Computed values

Crystal & Symmetry & Case & Method & Distance from Er to Si (the 3rd to 4th nearest Si among the neighbors of Er and of its starting site) [Å] & Stretching force constant between Er and Si (the 3rd to 4th nearest Si among the neighbors of Er and of its starting site) [eV/Å²] \\
\hline
4H-SiC & P63mc & Er on C's site, 4H polytype, quasi-cubic (k) C site, charge +2, 1 unpaired electron, Er relaxed off the site & r2SCAN & 2.66 & 8.0 \\